## As4 Fe3 Mn8 Ni1 in P4̄3m
PBEsol results
remark: doubtful
volume: 11.3 Å³/atom